Task: estimate the HSE06 ΔSCF on r2SCAN geometries result for the O atom (of those within 4 Å) whose 1s level changes most at interstitial H (charge -1) in amorphous InGaZnO4 of low density (5.24 g/cm³) (remark: not checked against measurements; a learned potential made the glass; without the cell's charged background, about 0.2 eV higher per unit of positive charge; some sites aren't minima in HSE06; some sites include a lasting rearrangement of the glass; most sites probably have a lower form).
Answer: O 1s BE shift vs. the defect-free film's O mean (average of 32 sites) -0.36 eV, lowest O 1s core-level shift among 32 sites, relative to the mean O 1s binding energy of the defect-free film -1.52 eV, highest of 32 site-resolved oxygen 1s binding-energy shifts, with the oxygen mean in the defect-free film taken as zero 0.49 eV, average O 1s binding energy of the 4 sites bonded to 2 Ga and 1 Zn minus the average for O in the defect-free film -0.08 eV, average O 1s binding energy of the 4 sites bonded to 1 Ga and 2 Zn minus the average for O in the defect-free film -0.39 eV and average O 1s binding energy of the 3 sites bonded to 1 In and 2 Ga minus the average for O in the defect-free film -0.02 eV